rMS-RPBEl run on Fr4S5Se [Cm] (remark: doubtful) finished: direction-averaged hole mass mh (harmonic mean) = 6.335 m_0
PBEsol run on RbPbSbBr6 [P312] (remark: doubtful) finished: direction-averaged hole mass mh (harmonic mean) = 3.339 m_0
mBJ run on AcKSe4Sn2 [I4/mmm] finished: direction-averaged hole mass mh (harmonic mean) = 0.102 m_0
HSE06 run on I6Mg2Mn [C2/m] (remark: doubtful) finished: direction-averaged hole mass mh (harmonic mean) = 0.759 m_0
EV93 run on GeInSbSe [P3m1] finished: direction-averaged hole mass mh (harmonic mean) = 0.235 m_0
PBEsol run on Al2GaIn3P6 [P-4m2] finished: direction-averaged hole mass mh (harmonic mean) = 0.222 m_0, Voigt–Reuss–Hill shear modulus = 38.75 GPa, VRH-averaged elastic modulus E = 99.37 GPa, single-crystal elastic constant C11 = 136.3 GPa, single-crystal elastic constant C12 = 33.88 GPa
rMS-RPBEl run on Cd3MgSeTe3 [P3m1] finished: direction-averaged hole mass mh (harmonic mean) = 0.279 m_0
HSE06 run on MgSe2Zn [Pna2_1] finished: direction-averaged hole mass mh (harmonic mean) = 0.443 m_0, Voigt–Reuss–Hill shear modulus = 21.47 GPa, VRH-averaged elastic modulus E = 56.98 GPa, max. Γ phonon freq. (computed cell) = 295.8 cm-1, Poisson's ratio νH in the Hill approximation = 0.327, vL (polycrystal) = 4.488 km s⁻¹